Calculated properties

When K$_3$AgZn$_2$Se$_4$ (space group Cm) is calculated with r2SCAN meta-GGA (remark: doubtful), the direction-averaged hole mass m$_h$ (harmonic mean) is 5.088 m_e.

When PbBeZn$_2$S$_4$ (space group P3m1) is calculated with DFT (PBEsol), the direction-averaged hole mass m$_h$ (harmonic mean) is 0.799 m_e.

When TiGeSi$_2$O$_8$ (space group Immm) is calculated with DFT (PBEsol), the direction-averaged hole mass m$_h$ (harmonic mean) is 1.480 m_e, the modulus of rigidity (Hill average) is 153.1 GPa, the Young's modulus (Voigt–Reuss–Hill average) is 383.4 GPa, the maximum zone-centre vibrational frequency of the computational cell is 880.1 cm-1, the mixing enthalpy with respect to Cmmm GeSiO$_4$ and Cmmm TiSiO$_4$ is 26.50 meV atom⁻¹ and the Voigt-Reuss-Hill Poisson ratio ν$_{VRH}$ is 0.252.

We ran DFT (PBEsol) on ordered CsPbI$_{2.5}$Br$_{0.5}$ (space group Amm2) and found that its direction-averaged hole mass m$_h$ (harmonic mean) is 0.200 m_e and its maximum zone-centre vibrational frequency of the computational cell is 125.3 cm-1.

When KCu$_3$O$_2$ (space group P2) is calculated with r²SCAN+rVV10 (remark: doubtful), the direction-averaged hole mass m$_h$ (harmonic mean) is 2.216 m_e.

When GaAl$_6$As$_7$ (space group I$\bar{4}$m2) is calculated with r2SCAN meta-GGA, the direction-averaged hole mass m$_h$ (harmonic mean) is 0.252 m_e.

We ran DFT (PBEsol) on ordered PbGeSe$_{0.5}$S$_{0.5}$Te (space group Pm) (remark: doubtful) and found that its direction-averaged hole mass m$_h$ (harmonic mean) is 0.134 m_e.

We ran AK13 on NaAsTe$_2$ (space group R3m) and found that its direction-averaged hole mass m$_h$ (harmonic mean) is 0.669 m_e.

We ran r²SCAN+D3(BJ) on Cu$_2$ScInW$_4$O$_{16}$ (space group C2) and found that its direction-averaged hole mass m$_h$ (harmonic mean) is 2.535 m_e, its maximum zone-centre vibrational frequency of the computational cell is 873.9 cm-1 and its mixing enthalpy with respect to C2/c CuInW$_2$O$_8$ and C2/c CuScW$_2$O$_8$ is 0.401 meV atom⁻¹.

We ran DFT (PBEsol) on Cs$_2$SeF$_2$Br$_3$Cl (space group Fmm2) (remark: doubtful) and found that its direction-averaged hole mass m$_h$ (harmonic mean) is 1.727 m_e.

When NiC2N2SeS (space group Cm) is calculated with BEEF-vdW (remark: doubtful), the direction-averaged hole mass m$_h$ (harmonic mean) is 0.875 m_e.

When BaMgNF (space group P4/nmm) is calculated with DFT (PBEsol) (remark: doubtful), the direction-averaged hole mass m$_h$ (harmonic mean) is 1.745 m_e.

When Na$_2$Tl$_3$Br$_5$ (space group C2/m) is calculated with r2SCAN meta-GGA, the direction-averaged hole mass m$_h$ (harmonic mean) is 1.039 m_e.

When ordered In$_{0.25}$Al$_{0.75}$Te (space group P6$_3$mc) is calculated with rVV10, the direction-averaged hole mass m$_h$ (harmonic mean) is 0.232 m_e, the modulus of rigidity (Hill average) is 14.29 GPa, the Young's modulus (Voigt–Reuss–Hill average) is 36.12 GPa, the C$_{11}$ is 62.62 GPa and the C$_{12}$ is 19.09 GPa.

When Cu$_2$PbGeCl$_6$ (space group R$\bar{3}$) is calculated with EV93 (remark: doubtful), the direction-averaged hole mass m$_h$ (harmonic mean) is 3.197 m_e.

We ran AM05 on RbYLuF7 (space group Amm2) (remark: doubtful) and found that its direction-averaged hole mass m$_h$ (harmonic mean) is 6.003 m_e.